When the band of the Si-O stretch of OH bonded to Hf and Si (one mode per cell) at the reacting site after the step Ge-O-H* + Hf(NMe2)4 → Ge-O-Hf(NMe2)3* + HNMe2 (earlier: GeCl4 binds at O-H and loses Cl as HCl, then H2O replaces the grafted group's Cl with OH, releasing HCl (three times)) on OH-terminated α-cristobalite SiO2(101) with 4.9 single Si-OH groups per nm² (lateral cell size 1.6 nm²) is calculated with DFT-PBEsol (remark: not checked against measurements; the product may have lower forms), the infrared intensity (per cell, field normal to the surface) is 110 km/mol.